We ran r2SCAN+U on Mn6SbO12 (R-3) and found that its O 2p electron count per atom (filled states) is 5.0 and its occupied O 2p band center relative to the Fermi level is -3.79 eV.
We ran DFT (r2SCAN) on Pu2Al3Ge (R-3m) and found that its Ge 4s electron count per atom (filled states) is 1.2, its occupied Ge 4s band center relative to the Fermi level is -8.68 eV, its Ge 4p electron count per atom (filled states) is 2.7 and its occupied Ge 4p band center relative to the Fermi level is -3.30 eV.
When La2Co3 (Cmce) is calculated with DFT (r2SCAN), the La 5d electron count per atom (filled states) is 2.5, the occupied La 5d band center relative to the Fermi level is -2.18 eV, the La 4f electron count per atom (filled states) is 0.2, the occupied La 4f band center relative to the Fermi level is -1.63 eV, the Co 3d electron count per atom (filled states) is 7.8 and the occupied Co 3d band center relative to the Fermi level is -2.43 eV.
We ran DFT (r2SCAN) on Ti3FeAl3Ge2 (P-62m) and found that its Ge 4s electron count per atom (filled states) is 1.3, its occupied Ge 4s band center relative to the Fermi level is -9.85 eV, its Ge 4p electron count per atom (filled states) is 3.2 and its occupied Ge 4p band center relative to the Fermi level is -3.89 eV.
When Y2Ir3PdGe4 (P-4m2) is calculated with DFT (r2SCAN), the Y 4d electron count per atom (filled states) is 2.0, the occupied Y 4d band center relative to the Fermi level is -2.74 eV, the Ir 5d electron count per atom (filled states) is 8.1, the occupied Ir 5d band center relative to the Fermi level is -3.16 eV, the Pd 4d electron count per atom (filled states) is 9.2 and the occupied Pd 4d band center relative to the Fermi level is -3.93 eV.
We ran DFT (r2SCAN) on Ba2Pt6CuSi (R-3m) and found that its Si 3p electron count per atom (filled states) is 2.9 and its occupied Si 3p band center relative to the Fermi level is -4.16 eV.
We ran DFT (r2SCAN) on HfNb3 (Immm) and found that its Hf 5d electron count per atom (filled states) is 2.9, its occupied Hf 5d band center relative to the Fermi level is -1.59 eV, its Nb 4d electron count per atom (filled states) is 4.3 and its occupied Nb 4d band center relative to the Fermi level is -1.56 eV.
When La2Co4AlGe3 (P-4m2) is calculated with DFT (r2SCAN), the La 5d electron count per atom (filled states) is 2.3, the occupied La 5d band center relative to the Fermi level is -2.63 eV, the La 4f electron count per atom (filled states) is 0.2, the occupied La 4f band center relative to the Fermi level is -1.61 eV, the Co 3d electron count per atom (filled states) is 7.9 and the occupied Co 3d band center relative to the Fermi level is -1.85 eV.